formula	symmetry	system	functional	remark	result
Ni-doped Σ5 (210)[001] symmetric tilt grain boundary of bcc Mo	-	one impurity atom per 0.89 nm²	r²SCAN	this method missed its lab check	segregation energy at the preferred site with respect to the substitutional position in bulk Mo (negative = exothermic) -1.54 eV
ZrO₂ (monoclinic, P21/c)	-	-2% biaxial strain relative to the polar phase's (011) plane, lowest-energy orientation for this phase	r²SCAN+rVV10	not checked against measurements	short lattice constant of the pseudocubic cell 5.154 Å; intermediate axis length of the pseudocubic unit cell 5.165 Å; max(apc, bpc, cpc) 5.404 Å
PdSi	Pnma	jump of one host Si atom into a neighboring Si vacancy, 2.76 Å jump with fractional vector -0.35, -0.5, -0.14	PBEsol + a wind-force scattering model	the same calculation in r2SCAN missed its lab check; its sign is often wrong in transition metals	wind effective charge–resistivity product K for current along the hop direction (negative if the atom is pushed with the electrons) -114 micro-ohm cm
O vacancy with one H inside, in amorphous InGaO (cation ratio In:Ga = 1:5)	-	EF at the CBM, chemical potentials referenced to ½O₂ and ½H₂	DD-PBE0	a learned potential made the glass; not checked against measurements; some of its traps are shallow in r2SCAN, and may ionise in a larger cell	standard deviation of the formation energy over sites, charge state -1 0.40 eV